Computed values

| Crystal | Case | Functional | ¹⁴N quadrupole coupling constant e²qQ/h [MHz] | Spin density integrated over the atom's Voronoi cell [electrons] |
|---|---|---|---|---|
| wurtzite aluminum nitride | antimony atom occupying a nitrogen lattice site (Sb_N), charge +2, spin 1, about Cs symmetry, nucleus: N with 4 Al at 1.85 to 1.92 Å, 3.15 Å from the atom with the most spin, mean of 2 alike | r2SCAN on HSE06 geometries | -0.37 | 0.100 |